Calculated properties

When Sc8Ag4Ga3Sn in Pm-3m is calculated with PBEsol, the volumetric mass density is 6.01 g cm⁻³, the energy relative to competing phases is 23 meV/atom and the N(E<sub>F</sub>) is 0.87 per eV per atom.